DFT results

At the MACE-MPA-0 (machine-learned potential) level, C in R-3 shows a shear modulus (Hill average) of 453.7 GPa, a Young's modulus (Hill average) of 1001 GPa, an energy relative to the P63/mmc structure of 835.0 meV/atom, a Poisson's ratio (Hill average) of 0.103, a Vickers hardness (empirical estimate) of 68.51 GPa and a longitudinal speed of sound in a polycrystal of 16.83 km/s. Experimentally, C (diamond, Fd-3m) has a shear modulus of 534.3 GPa (Brillouin scattering), a Young's modulus of 1000 GPa (298 K), a Poisson's ratio of 0.07 (indenter), a Vickers hardness of 10000 kgf/mm² (natural) and a longitudinal speed of sound of 18.3 km/s.
At the PBEsol level, Ag₂InGaSe₄ in I-4 ((110) biaxial strain, ε = -1.2%) shows a lattice constant c of 11.39 Å, a density of 5.822 g/cm³, a mean distance to the nearest neighbour of 2.490 Å, a shortest distance from Ga to its first shell of neighbours of 2.427 Å, a longest distance from Ga to its first shell of neighbours of 2.434 Å and a strain normal to the (110) plane of 1.255 %.
According to PET-OMAD-S (machine-learned potential), Ti₂Ta₂NbCo₅ in P4/mmm ((110) biaxial strain, ε = +3%) has an energy relative to the unstrained cell of 14.07 meV/atom and a mean in-plane stress, positive in tension of 5.266 GPa.
According to PBEsol, TiO2 in P42/nmc (on the lattice of HfO2) has a mean electron effective mass of 0.68 electron masses. In experiments on unstrained TiO2 (anatase, I41/amd), the electron mass is 1 m_e (approximate).